First-principles data

formula	symmetry	system	functional	remark	result
gaseous Ru(CO)(PH3)	-	name: carbonyl(phosphine)ruthenium	binary-encounter-Bethe (BEB) theory on Hartree-Fock orbitals with an ωB97M-V threshold	not checked against measurements; Hartree-Fock's electronic state may differ from DFT's; a ground state's spin is unsure	electron-impact ionization rate coefficient (Maxwellian electrons, kT = 2 eV) 1e-15 m³/s; electron-impact ionization rate coefficient (Maxwellian electrons, kT = 3 eV) 5.5e-15 m³/s; electron-impact ionization rate coefficient (Maxwellian electrons, kT = 5 eV) 2.6e-14 m³/s; electron-impact ionization rate coefficient (Maxwellian electrons, kT = 10 eV) 1.1e-13 m³/s
amidinate ligand loss from Al(N(CH3)2)(Me-amd)* to give Al(N(CH3)2)* and Me-amd* on Al/Ni-terminated NiAl(110)	-	Me-amd: N,N'-dimethylacetamidinate	RPBE//rev-vdW-DF2	this method puts whole depositions too far uphill	reaction energy (each species adsorbed separately) 0.80 eV
clean W(110)	-	reaction [C4H7O]* + Mo(CO)6 → [C4H7O]Mo(CO)5* + CO at a full inhibitor layer of butanal (bound by butanal → C4H7O* + ½ H2; 4.0 per nm²), 1.48 nm² cell, gas at 10 Pa	transition-state theory on r2SCAN+rVV10	not checked against measurements; from a constrained structure, not a true saddle; with estimated vibrations	log10 of the prefactor of the reaction from the adsorbed state in s⁻¹ (250 °C) 10.0; log10 of the rate constant of the reaction from the adsorbed state in s⁻¹ (250 °C) -7.2
hafnon (hafnium orthosilicate)	-	substitutional B on the Si site, charge +1, spin 1, about C2v symmetry, nucleus: O with 1 B at 1.55 Å and 2 Hf at 2.32 to 2.46 Å, with the most spin, mean of 2 alike	DFT-HSE06	a lower, rearranged state exists	principal ¹⁷O hyperfine value (smallest in size) 37.7 MHz; principal ¹⁷O hyperfine value (middle in size) 37.9 MHz; principal ¹⁷O hyperfine value (largest in size) -154 MHz; core-polarization part of the isotropic ¹⁷O hyperfine coupling 54.1 MHz
SiF2CH3 adsorbate on the Ni/Si-terminated NiSi(111) facet	-	-	rev-vdW-DF2	-	net Bader charge on the adsorbate -0.04 e; work function change on adsorption (one adsorbate per 1.16 nm²) 0.12 eV; highest harmonic wavenumber of the adsorbate 3022 cm-1
reaction cyclo[C(CH3)CH2CH2CHCH]* → MeCpH* + H* on Sc/Si-terminated ScSi(010) (axes c < a < b)	-	MeCpH: 1-methylcyclopentadiene	harmonic transition-state theory on r2SCAN+rVV10//rev-vdW-DF2	the same calculation in rev-vdW-DF2 missed its lab check on barriers; the barrier may be too low, as DFT didn't follow the whole path	log10 of the backward rate constant in s⁻¹ (300 °C, per site at unit coverages) 6.0
surface reaction CH2CHC* → CHCHC* + H* on the Si-terminated IrSi(011) surface (axes b < a < c)	-	-	r2SCAN+rVV10//rev-vdW-DF2	not checked against measurements	reaction energy (each species adsorbed separately) 0.07 eV
one Re adatom on free-standing monolayer 1H-MoS2 with a 21.8° pentagon-heptagon tilt boundary containing S-S bonds	-	-	HSE06+rVV10 on r2SCAN+rVV10 geometries	the same calculation in r2SCAN+rVV10 missed its lab check	energy relative to an adatom on the pristine sheet (at its deepest site) -7.18 eV
gaseous BH3(py)	-	name: trihydrido(pyridine)boron	B2GP-PLYP-D3(BJ)//ωB97X-D3(BJ)	not checked against measurements	vertical ionization energy 9.64 eV; adiabatic ionization energy 8.40 eV; vertical electron affinity 0.10 eV; adiabatic electron affinity 0.41 eV; anion vertical detachment energy 0.50 eV
a-SiO2 with an OH site density of 4.1 sites/nm²	-	Mo(CO)6 adsorbed on a full inhibitor layer of (dimethylamino)trimethylsilane (bound by SiMe3(NMe2) + H* → SiC3H9* + C2H7N; 2.8 per nm²), less one molecule per cell,, 1.45 nm² cell	optB88-vdW//r2SCAN+rVV10	not checked against measurements; one patch of a glass that a learned potential made; the slab has a lower form	molecular adsorption energy (negative if bound) -0.80 eV
fcc Al(100) roughened by a half-monolayer strip of its own atoms between two straight steps	-	steps about 14.1 Å apart, 80 Å² surface cell	r2SCAN + Boltzmann transport	this method missed its lab check	diffuseness 1 - p of electron scattering (share of drift momentum lost, 0 if specular) 0.356; added resistivity times thickness per surface of a thick film (averaged over current directions) 4.03 μΩ cm nm; added resistivity times thickness per surface of a thick film (current along [011], parallel to the steps) 3.04 μΩ cm nm; added resistivity times thickness per surface of a thick film (current along [01-1], across the steps) 5.02 μΩ cm nm
HF-assisted hydrolysis of the Ge–Ge bond in the germanium cluster model GeH2(GeH3)-GeH3 in aqueous solution	-	3 further explicit waters, etchant at 1 mol/L, direct path with no adduct	PBE0-D3(BJ)/SMD//B3LYP-D4	this method missed its lab check; the change with temperature is unreliable; ωB97M-V's barriers for Ge and SiGe are far above those from measured etch rates	log10 of the Eyring rate per bond in s⁻¹ (80 °C, 1 mol/L of etchant) -13.6
gas-phase ion-pair formation e⁻ + GeH(NMe2) → Ge(NMe2)⁺ + H⁻ + e⁻	-	-	PBE0-D3(BJ)//ωB97X-D3(BJ)	not checked against measurements	thermochemical threshold energy at 0 K 8.75 eV
Hf in place of one Rh atom 4.5 Å below the stepped Rh(211) surface	-	-	r2SCAN+rVV10 on rescaled rev-vdW-DF2 geometries	the same calculation in rev-vdW-DF2 missed its lab check on pure metals; the slab may have a lower magnetic state	substitution energy (Hf taken from solid Hf, Rh returned to solid Rh) -2.38 eV
substitutional Cl on the O site in amorphous Ga-Zn-O (Ga:Zn = 1:2)	-	at an O site originally bonded to Ga at 1.83 Å, Ga at 1.85 Å, Zn at 1.99 Å	DFT-HSE06	a learned potential made the glass; not checked against measurements; one site in one model; includes a lasting rearrangement of the glass	transition level below conduction band (+1/-1) -0.71 eV
IGZO	No. 10	substitutional Mg on the Zn site adjacent to the O self-interstitial, with its cations ordered, in its lowest form at each charge	DFT-HSE06	the supercell may bias an open shell's anisotropy; not checked against measurements	change in formation energy at a hydrostatic volume change of -1.5% (charge +1, Fermi level at the valence band top) 177 meV; change in formation energy at a hydrostatic volume change of +1.5% (charge +1, Fermi level at the valence band top) -177 meV; change in formation energy at -2% biaxial strain in the (001) plane (charge +1, Fermi level at the valence band top) 7 meV; change in formation energy at +2% biaxial strain in the (001) plane (charge +1, Fermi level at the valence band top) -1 meV; change in formation energy at -1% strain under uniaxial stress along [100] (charge +1, Fermi level at the valence band top) 11 meV; change in formation energy at +1% strain under uniaxial stress along [100] (charge +1, Fermi level at the valence band top) -13 meV
gas-phase ion-pair formation e⁻ + 4-CF3C6H4NH2 → C7H4F3⁺ (SMILES FC(F)(F)c1cc[c]cc1) + NH2⁻ + e⁻	-	parent molecule: 4-(trifluoromethyl)aniline	PBE0-D3(BJ)//ωB97X-D3(BJ)	not checked against measurements	thermochemical threshold energy at 0 K 12.67 eV
α-quartz GeO2	P3121	Ru on Ge's site	G0W0@r2SCAN + r2SCAN relaxation energies	less sure for a partly filled d or f shell; a charge may not be stable; the host's gap may be too narrow; not converged with the cell's size; not checked against measurements	transition level above valence band (0/-1) 5.58 eV
gas-phase reaction ZnMe2(NH3) → ZnMe2 + NH3	-	-	ωB97M(2)//PBE0-D3(BJ)	not checked against measurements	bond dissociation enthalpy at 298 K 25.8 kJ/mol
SiCl3CH3* → SiCl2CH3* + Cl* on the Si-terminated tetragonal WSi2(112) surface	-	-	rev-vdW-DF2	not checked against measurements	reaction energy (each species adsorbed separately) -1.34 eV
aluminum nitride	No. 186	ordered alloy with Y substituting for 1 of 4 Al atoms, wurtzite structure, neutral Al3YN4 cell of symmetry P3m1, Y fills whole (0001) planes	DFT-r2SCAN	-	mean lattice constant a (of the host's cell) 3.248 Å; mean lattice constant c (of the host's cell) 5.309 Å; volume change per Y atom (from the pure host) 13.9 Å³
Σ59 (7-13)[11-2] symmetric tilt grain boundary in diamond-cubic C	-	-	DFT-HSE06	not checked against measurements	grain boundary energy 4.618 J/m²
the aqueous equilibrium [TiO(H2O)5]²⁺ + H4SiO4 ⇌ [Ti(H3SiO4)(OH)(H2O)4]²⁺ + H2O	-	ligand, in any protonation state: silicate	ωB97M-V/SMD//B3LYP-D4 with no outer waters	not checked against measurements, and ωB97M-V/SMD's mean absolute error on binding constants is 8.1 log units	log10 of the equilibrium constant at 25 °C -0.6; standard Gibbs energy of reaction at 25 °C 3.4 kJ/mol
Ti(CH3)Cl3* + AlH2* ⟶ Ti(CH3)Cl2* + AlH2Cl* step at the Al-terminated γ-TiAl (110) slab	-	-	optB88-vdW//rev-vdW-DF2	this method puts whole depositions too far uphill; a bond is so stretched that an adsorbate may be little more than its pieces	reaction energy (each species adsorbed separately) 0.03 eV